Calculated properties

With HSE06 hybrid DFT, we obtain for BiB2O3F3 [P1] a calculated least direct gap of 7.21 eV, a density of 4.52 g/cm³ and an energy above competing phases of 55 meV/atom. With HSE06 hybrid DFT, we obtain for SnKP [R3m] a calculated least direct gap of 1.56 eV. With r2SCANh, we obtain for OsNaRb2O6 [Fmm2] a calculated least direct gap of 2.48 eV and a density of 5.19 g/cm³. With HSE06 hybrid DFT, we obtain for BiHgO2Cl [P4/nmm] a calculated least direct gap of 3.03 eV. With HSE06 hybrid DFT, we obtain for NS2O2 [Cm] a calculated least direct gap of 2.47 eV. Calculations on BaPdS2 [Cmcm] with HSE06 hybrid DFT yield a calculated least direct gap of 1.15 eV. Calculations on Au2Cs3I [Cmmm] with r2SCAN+rVV10 yield a calculated least direct gap of 2.15 eV. Calculations on Cs2Sc5SbS10 [Pm] with HSE06 hybrid DFT yield a calculated least direct gap of 1.85 eV.